| Formula | System | Method | Remark | Result |
|---|---|---|---|---|
| In-Ga-Zn oxide (amorphous, 1:3:2 metal atomic ratio) | Ga atom (bonded to 4 O; 2.41 Å from the defect) at interstitial H (charge -1; as a hydroxyl; nearest metals Ga at 2.4 Å, Zn at 2.4 Å, In at 2.7 Å, Ga at 3.0 Å and Ga at 3.0 Å) | LAK on r²SCAN geometries | such values missed their lab check; a learned potential made the glass; metals trap two of the electrons, and in HSE06 such forms are almost never as stable as charge +1 | quadrupole coupling C_Q of ⁷¹Ga 14.1 MHz |
| clausthalite (lead selenide) | interstitial Ag (Ag_i) | HSE06 | - | distance from the Ag atom to its nearest neighbour, Se (charge +1) 2.69 Å |
| orthorhombic Hf0.5Zr0.5O2 capacitor with TiN(111) electrodes and an excess of 5.6 oxygen atoms per nm² | O atom (bonded to 2 Zr at 2.14 to 2.23 Å, 1 Hf at 2.15 Å and 1 Y at 2.27 Å; bonded to the added Y; 3.8 Å into the orthorhombic Hf0.5Zr0.5O2 from the electrode's outer plane that the polarization points towards) at Y on Hf's site (2.9 Å into the orthorhombic Hf0.5Zr0.5O2 from the electrode's outer plane that the polarization points towards) in a stack | r2SCAN | one small model of the interface; the oxide has a head-to-head domain wall | Bader charge of O (ground state) -1.40 e; gain of electrons on the atom with a core hole (in the bands within about 1 eV of the Fermi level) 0.00 |
| clean wz-ZnO(10-10) surface | surface O atom (bonded to 3 Zn, and to Mo of the adsorbate; 0.1 Å above the adsorbate-free surface's top heavy atom) beside intact adsorbed MoO2Cl2, coverage = 0.75/nm2 | r²SCAN on r²SCAN+rVV10 geometries | partly dissociated, with a bond stretched by over 18%; at best metastable, as a reacted form is lower | Bader charge of O (ground state) -1.19 e; Bader charge of O (with the core hole, counting its charge) -0.78 e |
| fluorite calcium fluoride | Y atom occupying a Ca lattice site (Y_Ca), overall spin moment 0 μB when the defect charge is +1, 1 μB when it is 0 | DD-r²SCAN + one-dimensional multiphonon theory with HSE06 coupling | one charge is never the lowest (negative U); from an extrapolated curve; other routes probably dominate; near or past the s-wave limit, so it only shows fast capture; such values missed their lab check badly, and real capture can be far faster | direct multiphonon capture cross-section at 300 K (electron capture at charge +1) 1.3e-12 cm² |
| O-vacancy defect near the interface of an amorphous La2O3 film on amorphous HfO2 | 0.5 Å into the amorphous La2O3 from interface 1, total charge +2, reaction: among the atoms of H in the O vacancy + H on a nearby anion, a step that breaks La-O, La-O, La-O, La-O, La-H, Hf-O, Hf-H and O-H and forms La-H, La-O, La-O, La-O, La-H, La-H, O-H, Hf-O and Hf-H | r2SCAN | one path at one site in one model; a more direct path may be much lower; may include a change elsewhere in the stack; not checked against measurements | reverse barrier 1.01 eV |
| a-InGaZnO4 surface at a coverage of 6.9 OH/nm² | band of the symmetric C-H stretch of CH2 bonded to C and N (2 modes per cell) at the reacting site before the step O-H* + O-SiH2(NEt2)* → (O)2SiH2* + HNEt2 (earlier: SiH2(NEt2)2 binds at O-H and loses NEt2 as HNEt2), simulation cell of 1.2 nm² | rev-vdW-DF2 | such values missed their lab check in r2SCAN+rVV10; one small patch, and a learned potential made the glass | harmonic wavenumber (intensity-weighted mean) 2906 cm-1 |
| amorphous ternary oxide containing indium and gallium in a mole ratio of 2 to 1 | O atom (of a hydroxyl; neighbours In at 2.15 Å (which has 5 O), In at 2.38 Å (4 O); H at 0.968 Å; 0.97 Å from the defect) at interstitial H (charge -1; as a hydroxyl; nearest metals In at 2.8 Å, In at 2.8 Å, In at 3.0 Å, In at 3.0 Å and In at 3.2 Å) | r²SCAN ΔSCF | a learned potential made the glass; metals trap two of the electrons, and in HSE06 such forms are almost never as stable as charge +1; includes a lasting rearrangement of the glass; without the cell's charged background, about 0.2 eV higher per unit of positive charge | core-level O 1s binding-energy shift (relative to its element's mean in the defect-free film) 0.54 eV |